Q: What does sX-LDA give for a nanosheet of Ge<sub>2</sub>Si<sub>10</sub>H<sub>3</sub>?
A: The calculated min. direct gap is 1.397 eV.

Q: What does HSE06 give for the point defect Va<sub>C</sub><sup>0</sup> (5-fold site) in DyAl<sub>3</sub>C<sub>3</sub> in P6<sub>3</sub>/mmc (42-atom supercell) (remark: doubtful: the cells may be in different spin or electronic states, so their differences needn't come from the stated change)?
A: The average DOS within approximately ±0.4 eV of the Fermi level is 0.099 states/eV per atom, the spin polarization near the Fermi level is 5.69 %, the cell spin magnetic moment is 30.67 Bohr magnetons and the maximum local spin moment is 5.011 Bohr magnetons.

Task: estimate the GGA-PBEsol result for Se substituting for B in α-MoB2 in P6/mmm (1 in 16).
Answer: average DOS within approximately ±0.4 eV of the Fermi level 0.522 states/eV per atom

Q: What does HSE06 give for the (110) surface plane of Zr<sub>2</sub>NbAu in P4/mmm (d<sub>slab</sub> = 7.3 Å)?
A: The average DOS within approximately ±0.2 eV of the Fermi level is 0.949 states/eV per atom.

Task: estimate the GGA-PBEsol result for Sc<sub>4</sub>Ir<sub>3</sub>Ni in I4/mmm.
Answer: average DOS within approximately ±0.4 eV of the Fermi level 0.431 states/eV per atom

Task: estimate the r²SCAN result for a (110)-oriented slab of Ta<sub>5</sub>W<sub>4</sub>Ru (~9 Å thick, outermost Ru replaced by Co).
Answer: calculated bandgap energy 0.0 eV

Task: estimate the HSE06 result for the point defect Sn<sub>Si</sub> in ZrSiP<sub>2</sub> in Pm (doped with 25% tin).
Answer: average DOS within approximately ±0.4 eV of the Fermi level 0.045 states/eV per atom

Q: What does SevenNet-0+D3(BJ) (machine-learned potential) give for the point defect Va<sub>Cu</sub><sup>0</sup> in LaCuO<sub>3</sub> in P2<sub>1</sub>/c (40-atom supercell, referenced to the pure elements)?
A: The ΔE<sub>f</sub> is 2.9 eV.

Q: What does HSE06 give for Ga<sub>7</sub>N<sub>3</sub>Sb<sub>4</sub> in R3?
A: The calculated bandgap energy is 0.6 eV.

Q: What does r²SCAN give for the point defect As<sub>O</sub> (site 2 of 3) in WPO<sub>5</sub> in C2/c (on 1 of 20 sublattice sites)?
A: The average DOS within approximately ±0.4 eV of the Fermi level is 0.360 states/eV per atom.

Task: estimate the HSEsol result for the point defect Sc<sub>Zr</sub> in a sheet of ZrTiSe<sub>2</sub>Te<sub>2</sub> (on 1 of 12 sublattice sites).
Answer: maximum local spin moment 0.137 Bohr magnetons

Q: What does rev-vdW-DF2 give for a sheet of tetragonal BiOCl in P4/nmm (1 layer)?
A: The directional harmonic mean hole mass ⟨1/m<sub>h</sub>*⟩⁻¹ is 0.827 m_0.

Task: estimate the r²SCAN result for the (100) surface plane of Ti<sub>6</sub>O in Cmmm (d<sub>slab</sub> = 8.8 Å).
Answer: E<sub>surf</sub> 2.1 J m⁻²

Q: What does rev-vdW-DF2 give for Si substituting for Al in FeCu2Al4 in I4/mmm (1 in 20)?
A: The average DOS within approximately ±0.4 eV of the Fermi level is 0.451 states/eV per atom.

Task: estimate the GAM result for the point defect Va<sub>Al</sub><sup>0</sup> in MoCo<sub>2</sub>Al in P4/mmm (32-atom supercell, referenced to the pure elements) (remark: doubtful: it includes the strain energy of another functional's geometry).
Answer: ΔE<sub>f</sub> 4.1 eV

Q: What does HSE06 give for the (110) surface plane of Ru<sub>2</sub>GeSn in P4/mmm (d<sub>slab</sub> = 8.7 Å) (remark: doubtful: it includes the strain energy of another functional's geometry)?
A: The E<sub>surf</sub> is 1.3 J m⁻².

Q: What does r²SCAN give for the point defect Va<sub>Sb</sub><sup>0</sup> in KInSbH in R3m (52-atom supercell, referenced to the pure elements)?
A: The ΔE<sub>f</sub> is 2.5 eV.

Task: estimate the HISS result for the (100) surface plane of CaZn<sub>2</sub>Al<sub>2</sub> in I4/mmm (d<sub>slab</sub> = 4.1 Å).
Answer: work function 3.6 eV

Task: estimate the LDA result for a (010)-oriented slab of PtNi<sub>2</sub> (~11 Å thick, outermost Ni replaced by Co).
Answer: net magnetization 0.8 μB per atom

Q: What does r²SCAN give for the (010) surface plane of Au<sub>2</sub>GaSn<sub>2</sub> in Cmc2<sub>1</sub> (d<sub>slab</sub> = 6.5 Å) (remark: doubtful: the k-mesh, or the interpolation on it, may be too coarse)?
A: The work function is 4.2 eV.

Task: estimate the SG4 result for the (110) surface plane of PtNi<sub>2</sub>CuAl<sub>4</sub> in P4mm (d<sub>slab</sub> = 6.2 Å).
Answer: work function 4.7 eV

Q: What does HSEsol give for the point defect Mg<sub>Zn</sub><sup>0</sup> (site 1 of 3) in MgZn<sub>7</sub>S<sub>8</sub> in P3m1 (32-atom supercell)?
A: The calculated max. energy gap near E<sub>F</sub> is 3.465 eV and the calculated highest occupied to lowest unoccupied eigenvalue gap is 3.465 eV.

Task: estimate the GGA-PBEsol result for Mg<sub>2</sub>MnBr<sub>6</sub> in P-31m.
Answer: maximum local spin moment 4.350 Bohr magnetons

Q: What does GGA-PBEsol give for the point defect Rh<sub>Co</sub> in V<sub>3</sub>Co in Pm-3n (on 1 of 8 sublattice sites)?
A: The ΔE<sub>sub</sub> is -0.3 eV.